DFT results

With DFT-PBEsol, we obtain for KGeF3 in P21/m, #11 a shear modulus (VRH average) of 8.00 GPa, a Young's modulus (Voigt–Reuss–Hill average) of 20.15 GPa, an isotropic Poisson ratio (VRH) of 0.259, a vL (polycrystal) of 2.824 km/s and a transverse sound velocity vt of the polycrystalline aggregate of 1.611 km/s.
Experiment gives ZnO (Fm-3m) a = 4.275 Å (rocksalt, powder, 298 K, quenched to 1 bar, X-ray diffraction). Calculations on rocksalt zinc oxide with DFT-r2SCAN yield a lattice constant a of 4.268 Å.
With DD-RSH-CAM, we obtain for O replacing N in NH4At in P-43m, #215 (1 in 8) (remark: doubtful: the moment doesn't fit the electron count, so bands are partly filled on this k-mesh) a calculated maximum bandgap in the neighbourhood of the Fermi energy of 2.841 eV, a calculated occupied-unoccupied gap of 0.000 eV, a total magnetic moment per cell of 0.750 μB and a largest local magnetic moment (spin contribution) of 0.041 μB.
With DFT-r2SCAN, we obtain for Zn replacing Al (5-fold site) in Al2Ag2Y in Cmme, #67 (1 in 12) a substitution energy E_sub of 0.38 eV.
Calculations on Lu8O8H7F in R3m, #160 with DFT-PBEsol yield a vL (polycrystal) of 4.795 km/s, a transverse sound velocity vt of the polycrystalline aggregate of 2.598 km/s and an elastic-constant Debye temperature TD of 381.1 K.
With r2SCAN+D3(BJ), we obtain for Sb replacing Ta in WTaS3Se in Cm, #8 (25% Sb) a lattice constant a of 12.65 Å, a lattice parameter b of 3.283 Å, a c-axis length of 5.797 Å, a doped-site bond distance d_avg, averaged over the 6 nearest neighbours of 2.620 Å and a lattice volume change on a per-atom basis of 2.848 %.
Calculations on an atomically thin sheet of MoWS3Se in Cm, #8 (1 layer) with EV93 (remark: doubtful) yield an E_vac − E_VBM of 5.46 eV.
Calculations on In2Al3P2As3 in C2 with DFT-HSE06 yield a cell volume per atom of 23.8 Å3/atom.
Calculations on Al replacing Cd in CdBaOSe in P63mc, #186 (1 in 8) with DFT-r2SCAN yield a lattice constant a of 4.327 Å, a c-axis length of 12.51 Å, a ⟨dNN⟩ at the dopant site of 1.715 Å and a lattice volume change on a per-atom basis of -0.377 %.
Calculations on the (11-20) face of InNaSe2 in R-3m, #166 (7.9 Å film) with PBE0@PBE yield an electron affinity of 3.06 eV.
With DFT-PBEsol, we obtain for Cu replacing Ni in AuNiPdMn in I-4m2, #119 (1 in 8) (remark: doubtful) a total magnetic moment per cell of 0.206 μB.
Calculations on a neutral Mg vacancy (next to 10 Mg and 2 Nb) in Mg14NbCu in P-6m2 (48-atom cell, from the pure elements) with AM05 (remark: doubtful: it includes the strain energy of another functional's geometry) yield a ΔEf of 1.67 eV.
Calculations on the (100) surface of CrFeCo2 in I-4m2 (5.2 Å film) with DFT-r2SCAN (remark: doubtful) yield a magnetization M of 1.83 μB per atom.
Calculations on Ce replacing La (16-fold site) in Pt2Ir7La3 in C2/m, #12 (1 in 9) with DFT-r2SCAN yield a lattice constant a of 9.312 Å, a lattice parameter b of 5.378 Å, a c-axis length of 9.409 Å, a doped-site bond distance d_avg, averaged over the 16 nearest neighbours of 3.232 Å and a lattice volume change on a per-atom basis of -0.428 %.
With DFT-r2SCAN, we obtain for the (11-20) face of IrKS2 in P-3m1, #164 (7.3 Å film) a surface energy γ of 0.91 J m⁻².
With MACE-MPA-0 (machine-learned potential), we obtain for Mn replacing Ti (site 5 of 5) in Ti5HfC2N4 in Pmm2, #25 (1 in 20) a substitution energy E_sub of 3.27 eV.
Calculations on Mn replacing Cu (site 1 of 2) in Cu2RbFrTe2 in Cm, #8 (1 in 12) with DFT-PBEsol (remark: doubtful: the moment doesn't fit the electron count, so bands are partly filled on this k-mesh) yield a total magnetic moment per cell of 4.184 μB and a largest local magnetic moment (spin contribution) of 3.568 μB.
With DFT-PBEsol, we obtain for In4Al2P3SbAs2 in R3 (remark: doubtful: the gap is so narrow that the bands may be inverted) an effective mass of electrons of 0.06 m0.
Calculations on the (101) face of Zn2AgY3 in P4/mmm, #123 (10.1 Å film) with WC (remark: doubtful: it includes the strain energy of another functional's geometry) yield a surface energy γ of 1.38 J m⁻².
Calculations on PtSnSSe3 in P3m1, #156 with r2SCAN+rVV10 yield a DOS within ~0.4 eV of EF of 0.064 states/eV per atom.
Calculations on PtSnVS6 in Cm, #8 with rVV10 yield a ΔHf of -0.59 eV atom⁻¹.
Calculations on a sheet of Bi5SbSe3Te6 in Cm (2 layers) with r2SCAN+D4 (remark: doubtful) yield an E_vac − E_VBM of 5.47 eV.
With DFT-HSE06, we obtain for the (101) face of Pt4V in I4/m, #87 (9.8 Å film) a DOS within ~0.2 eV of EF of 0.615 states/eV per atom.
With DFT-HSE06, we obtain for neutral antisite Y on the Te sublattice in RhY6Te2 in P31m, #157 (27-atom cell) a DOS within ~0.4 eV of EF of 0.734 states/eV per atom.